{"compound": "TiZn3", "system": "slab cut parallel to the (0001) plane, ~8 Å thick, outermost Zn replaced by Ag", "method": "GGA-PBEsol", "mean distance to the nearest neighbour [Å]": 2.698, "height between the outermost atoms [Å]": 6.687, "distance from a replaced site to the nearest atom of the rest of the film [Å]": 2.771}
{"compound": "ZrNbGa", "space_group": "P4/nmm", "system": "neutral Ga-on-Zr antisite, 24-atom cell", "method": "GGA-PBEsol", "density of states within about 0.4 eV of the Fermi level [states/eV per atom]": 0.735}
{"compound": "(001)-oriented K2IrBr6 surface", "space_group": "C2/m", "system": "thickness t = 11.9 Å", "method": "r2SCAN meta-GGA", "work function [eV]": 5.92}
{"compound": "(100)-oriented CaPd2InGa surface", "space_group": "P4/nmm", "system": "thickness t = 4.3 Å", "method": "MS-B86bl", "calculated band gap [eV]": 0.00}
{"compound": "BaSr3O8", "space_group": "Pmm2", "method": "AM05", "hole mass (harmonic mean over directions) [m_e]": 2.135}
{"compound": "UGeO4", "space_group": "I41/a", "system": "(001) surface, 11.0 Å film", "method": "GGA-PBEsol", "surface energy [J/m2]": 1.00}
{"compound": "Ba2ZnO3", "space_group": "C2/c", "system": "point defect Ca_Ba (site 1 of 2), 1 of 8 replaced", "method": "r2SCAN meta-GGA", "lattice constant a [Å]": 5.831, "lattice constant b [Å]": 11.26, "lattice constant c [Å]": 12.44, "mean distance from the doped site to its 6 nearest neighbours [Å]": 2.573, "change in volume per atom [%]": -2.474}
{"compound": "YIrGa", "space_group": "Pnma", "system": "(001) surface, 7.7 Å film", "method": "r2SCAN+SOC", "work function [eV]": 2.89}
{"compound": "Mn4VPtC2", "space_group": "Immm", "method": "GGA-PBEsol", "density of states within about 0.4 eV of the Fermi level [states/eV per atom]": 0.992, "shear modulus (Hill average) [GPa]": 169.6, "Young's modulus (Hill average) [GPa]": 432.0, "Poisson's ratio (Hill average)": 0.274, "longitudinal speed of sound in a polycrystal [km/s]": 7.277, "transverse speed of sound in a polycrystal [km/s]": 4.061}
{"compound": "Ir3Co", "space_group": "P-6m2", "method": "r2SCAN meta-GGA", "density of states within about 0.2 eV of the Fermi level [states/eV per atom]": 0.872, "mean Fermi velocity [10⁵ m/s]": 4.784, "spin polarisation near the Fermi level [%]": 3.03, "largest spin moment on one atom [μB]": 2.111}
{"compound": "(001)-oriented scheelite-type EuMoO4 surface", "system": "thickness t = 8.6 Å", "method": "r2SCAN meta-GGA", "ionization energy [eV]": 3.77}
{"compound": "CaAl2Se4", "system": "slab cut parallel to the (100) plane, roughly 7 angstroms thick, using the ordered phase's crystallographic axes, outermost selenium atoms replaced by sulfur", "method": "GGA-PBEsol", "electron affinity [eV]": 3.19}